manganese sulfide (Mn5S6) [C2/m]
functional: DFT-r2SCAN
formation energy from the elements: -1.0 eV atom⁻¹